Formula; Case; Theory; Principal ¹⁴N hyperfine value (smallest in size) [MHz]; Principal ¹⁴N hyperfine value (middle in size) [MHz]; Principal ¹⁴N hyperfine value (largest in size) [MHz]; Core-polarization part of the isotropic ¹⁴N hyperfine coupling [MHz]
wurtzite AlN; Ga dopant on an Al site adjacent to the Al vacancy, charge 0, spin 3/2, about Cs symmetry, nucleus: N with 2 Al at 1.86 Å and 1 Ga at 1.92 Å, 3.44 Å from the atom with the most spin; HSE; 0.98; 1.11; 33.2; -10.8